Simulation summary

formula; symmetry; case; theory; remark; result
LiFrPo; P4/nmm, No. 129; neutral hydrogen in an interstitial position, 24-atom supercell, referenced to the pure elements; r2SCAN+D4; -; formation enthalpy 1.94 eV
Ta2Ti(110); I4/mmm, No. 139; film 9.3 angstroms in thickness; PBEsol+SOC; -; density of electronic states g(E) within roughly 0.2 eV on either side of the Fermi level 1.485 states/eV per atom
AgBaSi(11-20); P6_3/mmc, No. 194; film 8.7 angstroms in thickness; MS0; -; workfunction 3.06 eV
TaPt; Pmma; Fe substituting for Pt, 1 in 16; r2SCAN meta-GGA; -; substitution energy E_sub 1.91 eV
W2NbTaC3; R3m, No. 160; silicon atom occupying a carbon lattice site (site 3 of 3), sublattice concentration 1/12; r2SCAN meta-GGA; -; "length of lattice vector a 3.130 angstrom; c 30.30 angstrom; mean distance between the dopant and its 6 nearest neighbours 2.431 angstrom; lattice volume change on a per-atom basis 3.739 %"
InCdSbSe; -; (11-20)-oriented film, thickness: approx. 9 Å, indexing: ordered cell, substitution: As for outermost Sb; HSE06 hybrid DFT; -; E_vac − E_CBM 3.89 eV
D024 Pt3Ti; -; sodium atom occupying a titanium lattice site (site 2 of 2), sublattice concentration 1/8; r2SCAN meta-GGA; -; "length of lattice vector a 5.553 angstrom; c 9.039 angstrom; mean distance between the dopant and its 12 nearest neighbours 2.800 angstrom; lattice volume change on a per-atom basis 0.080 %"
TeO2; P212121; Ni substituting for Te, 25% Ni; DFT (PBEsol); doubtful: the moment doesn't fit the electron count, so bands are partly filled on this k-mesh; "total magnetization of the cell 1.896 μ_B; maximum site-projected spin moment 1.437 μ_B"
MgBa2SO6(110); Fm-3m, No. 225; film 8.2 angstroms in thickness; optB88-vdW; -; E_vac − E_CBM 3.63 eV
MgCu2SiS2Se2; Fmm2; Sb substituting for Si, 1 in 4; DFT (PBEsol); -; substitution energy E_sub 2.06 eV
SnTa4C2P; P-6m2, No. 187; -; PET-MAD-S 1.6 (machine-learned potential); -; mean atomic volume 14.7 Å^3/atom
Ru4IrNiAl4; P4mm; neutral Ni-on-Ir antisite, 40-atom cell; r2SCAN meta-GGA; -; density of electronic states g(E) within roughly 0.4 eV on either side of the Fermi level 0.776 states/eV per atom
W8Ru6CoNi; Cmmm; -; SevenNet-l3i5 (machine-learned potential); -; "vt (polycrystal) 2.154 km/s; Debye temperature from elastic wave velocities 295.7 K"
Bi2In3Ca(001); C2/c, No. 15; film 4.5 angstroms in thickness; DFT (PBEsol); -; surface energy per unit area 0.55 J/m^2
GaZnCa6(100); I4/mmm, No. 139; film 7.8 angstroms in thickness; r2SCAN meta-GGA; -; workfunction 2.97 eV
MgBa2B2S6(100); C2/m, No. 12; film 9.9 angstroms in thickness; r2SCAN meta-GGA; -; E_vac − E_CBM 2.24 eV